First-principles data

| Compound | System | Functional | Remark | Result |
|---|---|---|---|---|
| bare monoclinic HfO2(-111) | O atom (bonded to C, and to Hf of the surface) of intact adsorbed CF3COOH, coverage 0.76 per nm² | HSE06 ΔSCF on r2SCAN+rVV10 geometries | its lab check passed, but had no case like this; at best metastable, as a reacted form is lower; a bond of the surface opens | core-level O 1s binding energy (from the vacuum level of the adsorbate-free surface, calibrated to one measured line) 536.69 eV; core-level O 1s binding-energy shift (relative to the substrate's own line) 1.21 eV |
| hydroxylated α-Al2O3(0001), with 15.3 bridging OH per nm² | O atom (in C4H10AlO; bonded to C and Al; accepting an H bond from O) of the adsorbed product of the step O-AlEt2* + H2O2 → O-AlEt(OEt)* + H2O (earlier: AlEt3 monomer binds at O-H and loses Et as C2H6), coverage 0.73 per nm² | r2SCAN ΔSCF on r2SCAN+rVV10 geometries | its lab check passed, but had no case like this; the product may have lower forms | core-level O 1s binding energy (from the vacuum level of the adsorbate-free surface, calibrated to one measured line) 535.22 eV; core-level O 1s binding-energy shift (relative to the substrate's own line) 0.98 eV; initial-state part of the O 1s shift (relative to the substrate's own line) 0.41 eV; final-state (screening) part of the O 1s shift (relative to the substrate's own line) 0.57 eV |
| bare wurtzite ZnO(10-10) | surface O atom (bonded to 4 Zn; 0.2 Å below the adsorbate-free surface's top heavy atom) beside the adsorbed product of the step Si2Cl6 → SiCl3* + SiCl3* (SiCl3 = trichlorosilyl), coverage 0.75 per nm² | PBEsol ΔSCF on r2SCAN+rVV10 geometries | its lab check passed, but had no case like this; the product may have lower forms | core-level O 1s binding energy (from the vacuum level of the adsorbate-free surface, calibrated to one measured line) 535.08 eV; core-level O 1s binding-energy shift (relative to the substrate's own line) -0.53 eV |
| OH-terminated amorphous InGaZnO₄ (6.9 OH nm⁻²) | O atom (in ClHInO; bonded to H and In, and to Ga of the surface; donating an H bond to O) of the adsorbed product of the step O-InCl2* + H2O → O-InCl(OH)* + HCl (earlier: InCl3 monomer binds at O-H and loses Cl as HCl), coverage 0.86 per nm² | r2SCAN ΔSCF on r2SCAN+rVV10 geometries | its lab check passed, but had no case like this; one small patch, and a learned potential made the glass; the surface is metastable, as it has a lower form; the product may have lower forms | core-level O 1s binding energy (from the vacuum level of the adsorbate-free surface, calibrated to one measured line) 535.82 eV; core-level O 1s binding-energy shift (relative to the substrate's own line) 1.27 eV; initial-state part of the O 1s shift (relative to the substrate's own line) 0.24 eV; final-state (screening) part of the O 1s shift (relative to the substrate's own line) 1.03 eV |
| β-Si₃N₄(10-10) termination carrying 4.5 NH₂ + 4.5 NH per nm² | O atom (in CHO2; bonded to C, and to Si of the surface) of the adsorbed product of the step NH2* + HCOOH → O2CH* + NH3, coverage 0.76 per nm² | HSE06 ΔSCF on r2SCAN+rVV10 geometries | its lab check passed, but had no case like this; the product may have lower forms | core-level O 1s binding energy (from the vacuum level of the adsorbate-free surface, calibrated to one measured line) 537.20 eV |
| (2×2) phase of fcc-site O on Ir(111) at 1/4 ML coverage | O atom (in C3CoNO4; bonded to C; O-C 1.17 Å) of reacted Co(CO)3(NO) (split into C2CoNO3 (on Ir) and CO (on Ir and O)), coverage 0.98 per nm² | r2SCAN ΔSCF on r2SCAN+rVV10 geometries | its lab check passed, but had no case like this; other products may be lower | core-level O 1s binding energy (from the Fermi level, calibrated to one measured line) 531.00 eV |
| (-111)-oriented monoclinic ZrO₂ after surface hydroxylation (4.5 × 10¹⁴ OH/cm² in bridging sites) | surface O atom (bonded to H and Zr; accepting an H bond from O; 0.4 Å above the adsorbate-free surface's top heavy atom) beside intact adsorbed H2O2, coverage 0.75 per nm² | r2SCAN ΔSCF on r2SCAN+rVV10 geometries | its lab check passed, but had no case like this; at best metastable, as a reacted form is lower; a bond of the surface opens | core-level O 1s binding energy (from the vacuum level of the adsorbate-free surface, calibrated to one measured line) 535.98 eV; core-level O 1s binding-energy shift (relative to the substrate's own line) 1.32 eV; initial-state part of the O 1s shift (relative to the substrate's own line) 0.10 eV; final-state (screening) part of the O 1s shift (relative to the substrate's own line) 1.22 eV |
| amorphous SiO2 with 4.1 OH per nm² | surface O atom (bonded to Si, and to Si of the adsorbate; 0.4 Å below the adsorbate-free surface's top heavy atom) beside the adsorbed product of the step O-Si(OMe)3* + H2O → O-Si(OH)(OMe)2* + MeOH (earlier: Si(OMe)4 binds at O-H and loses OMe as MeOH), coverage 0.69 per nm² | HSE06 ΔSCF on r2SCAN+rVV10 geometries | its lab check passed, but had no case like this; one small patch, and a learned potential made the glass; the surface is metastable, as it has a lower form; the product may have lower forms | core-level O 1s binding energy (from the vacuum level of the adsorbate-free surface, calibrated to one measured line) 538.01 eV; core-level O 1s binding-energy shift (relative to the substrate's own line) -0.16 eV |
| hydroxylated anatase TiO2(001), with 4.7 terminal OH per nm² | O atom (in C3H9O3Ti; bonded to C and Ti; one of 2 alike) of the adsorbed product of the step O-H* + Ti(OMe)4 → O-Ti(OMe)3* + MeOH, coverage 0.78 per nm² | r2SCAN ΔSCF on r2SCAN+rVV10 geometries | its lab check passed, but had no case like this; the real surface's full reconstruction is left out; the product may have lower forms | core-level O 1s binding energy (from the vacuum level of the adsorbate-free surface, calibrated to one measured line) 537.03 eV; core-level O 1s binding-energy shift (relative to the substrate's own line) 1.38 eV; initial-state part of the O 1s shift (relative to the substrate's own line) 0.24 eV; final-state (screening) part of the O 1s shift (relative to the substrate's own line) 1.14 eV |
| p(2×1)-O/Mo(110) (0.5 ML, threefold hollow) | O atom (in C11H19O2; bonded to C, and to 2 Mo of the surface; one of 2 alike) of reacted 2,2,6,6-tetramethyl-3,5-heptanedione (enol) (split into C11H19O2 (on Mo) and H (on O)), coverage 0.55 per nm² | PBEsol ΔSCF on r2SCAN+rVV10 geometries | its lab check passed, but had no case like this; other products may be lower | core-level O 1s binding energy (from the Fermi level, calibrated to one measured line) 532.30 eV |
| Si(111), with one OH on each top Si atom | surface O atom (bonded to H and Si, and to Mo of the adsorbate; 0.1 Å below the adsorbate-free surface's top heavy atom; one of 2 alike) beside reacted MoO2Cl2 (split into Cl2MoO (on O) and O (on Si)), coverage 0.87 per nm² | PBEsol ΔSCF on r2SCAN+rVV10 geometries | its lab check passed, but had no case like this; an idealized termination; other products may be lower | core-level O 1s binding energy (from the vacuum level of the adsorbate-free surface, calibrated to one measured line) 536.83 eV |
| clean (110) surface of tungsten | O atom (in C4O4W; bonded to C, and to 3 W of the surface) of the adsorbed product of the step W(CO)5* → W(CO)4* + CO* (earlier: W(CO)6 dissociates at its bond to CO), coverage 0.88 per nm² | PBEsol ΔSCF on r2SCAN+rVV10 geometries | its lab check passed, but had no case like this; the product may have lower forms | core-level O 1s binding energy (from the Fermi level, calibrated to one measured line) 531.97 eV |
| bare (111) slab of bixbyite-phase In₂O₃ | surface O atom (bonded to O and 2 In; 0.2 Å below the adsorbate-free surface's top heavy atom) beside reacted F2 (split into 2 × F (on In)), coverage 0.56 per nm² | HSE06 ΔSCF on r2SCAN+rVV10 geometries | its lab check passed, but had no case like this; other products may be lower; less sure, as electrons probably drifted into a level that the hole pulls down | core-level O 1s binding energy (from the vacuum level of the adsorbate-free surface, calibrated to one measured line) 537.17 eV; core-level O 1s binding-energy shift (relative to the substrate's own line) 2.27 eV |
| clean (111) surface of rhodium | O atom (in Cl2MoO; bonded to Mo, and to Rh of the surface) of reacted MoOCl4 (split into Cl2MoO (on Rh) and 2 × Cl (on Rh)), coverage 1.01 per nm² | r2SCAN ΔSCF on r2SCAN+rVV10 geometries | its lab check passed, but had no case like this; other products may be lower | core-level O 1s binding energy (from the Fermi level, calibrated to one measured line) 530.25 eV |
| bare Cu2O(111) | surface O atom (bonded to 3 Cu, and to Hf of the adsorbate; 0.1 Å above the adsorbate-free surface's top heavy atom) beside reacted Hf(MeCp)2Me(OMe) (split into C13H17HfO (on O) and CH3 (on Cu)), coverage 0.81 per nm² | PBEsol ΔSCF on r2SCAN+rVV10 geometries | its lab check passed, but had no case like this; another termination may be more stable; the surface is metastable, as it has a lower form; includes a rearrangement of the slab; other products may be lower | core-level O 1s binding energy (from the vacuum level of the adsorbate-free surface, calibrated to one measured line) 536.32 eV; core-level O 1s binding-energy shift (relative to the substrate's own line) 0.31 eV |
| TaN(100) (cubic, clean, distorted) | O atom (bonded to C and Si) of intact adsorbed Si(OEt)4, coverage 0.65 per nm² | RPBE ΔSCF on r2SCAN+rVV10 geometries | its lab check passed, but had no case like this; the thin slab distorts; the surface is metastable, as it has a lower form; the slab is probably too thin, so it may be 0.4 eV off; the hole is probably overscreened in this small cell | core-level O 1s binding energy (from the Fermi level, calibrated to one measured line) 533.38 eV |